[PW91] S1 Se1 Zn2 [P3m1]: calculated band gap = 1.51 eV